We ran PBEsol on rescaled r²SCAN geometries on an unsupported 0.67-nm-thick nanosheet with (0001) faces, made of hexagonal Re (rhenium) (P63/mmc) (3-layer slab) (remark: not checked against measurements) and found that its per-atom excess energy E_exc vs. bulk (0 K) is 0.875 eV per atom and its excess energy normalized by the nominal surface area at 0 K is 3.21 J/m2.

When the band of the rock of CH3 bonded to O (4 modes per cell) at the reacting site after the step N-H* + Si(nPr)(OMe)3 → N-Si(nPr)(OMe)2* + MeOH on (0001) face of beta-Si3N4 carrying 6.0 NH2 sites and 6.0 NH sites per nm² (1.5 nm² supercell) is calculated with r²SCAN+rVV10 (remark: not checked against measurements; the product may have lower forms), the IR intensity per cell with the field normal to the surface is 10 km/mol.